r²SCAN on HSE06 geometries gives carbon substituting for oxygen complexed with chlorine substituting for oxygen in corundum (Al2O3) (charge 0, spin 1/2, about C1 symmetry, nucleus: Al with 3 O at 1.76 to 1.87 Å, 1 C at 1.97 Å and 1 Cl at 2.19 Å, 1.97 Å from the atom with the most spin) (remark: the isotropic part lacks core polarization) an isotropic ²⁷Al hyperfine coupling a of 33.8 MHz and an axial ²⁷Al hyperfine coupling b (A∥ = a + 2b) of 4.78 MHz. PBEsol on HSE06 geometries gives scandium substituting for aluminum complexed with yttrium substituting for aluminum in AlN (charge -1, spin 1/2, about C1 symmetry, nucleus: Al with 4 N at 1.85 to 1.90 Å, 3.16 Å from the atom with the most spin) (remark: the isotropic part lacks core polarization) an isotropic ²⁷Al hyperfine coupling a of 32.3 MHz and an axial ²⁷Al hyperfine coupling b (A∥ = a + 2b) of 0.71 MHz. HSE06 gives aluminum substituting for silicon complexed with aluminum substituting for silicon in beta-Si3N4 (charge -1, spin 1/2, about Cs symmetry, nucleus: Al with 4 N at 1.81 to 1.87 Å, part of the defect, 1.87 Å from the atom with the most spin, mean of 2 alike) (remark: the isotropic part lacks core polarization) an isotropic ²⁷Al hyperfine coupling a of -23.5 MHz and an axial ²⁷Al hyperfine coupling b (A∥ = a + 2b) of 0.49 MHz. r²SCAN on HSE06 geometries predicts that aluminum substituting for silicon complexed with a silicon-on-hafnium antisite defect in zircon-type HfSiO4 (charge -2, spin 1/2, about C1 symmetry, nucleus: Al with 4 O at 1.72 to 1.75 Å, part of the defect, 3.34 Å from the atom with the most spin) (remark: the isotropic part lacks core polarization) has an isotropic ²⁷Al hyperfine coupling a of 1.23 MHz and an axial ²⁷Al hyperfine coupling b (A∥ = a + 2b) of 0.62 MHz. DD-PBE0 on HSE06 geometries predicts that aluminum substituting for boron complexed with silicon substituting for boron in h-BN (at the measured lattice, charge 0, spin 1/2, about C1 symmetry, nucleus: Al with 4 N at 1.75 to 2.07 Å, part of the defect, 2.78 Å from the atom with the most spin) (remark: the isotropic part lacks core polarization) has an isotropic ²⁷Al hyperfine coupling a of -3.88 MHz and an axial ²⁷Al hyperfine coupling b (A∥ = a + 2b) of 0.64 MHz.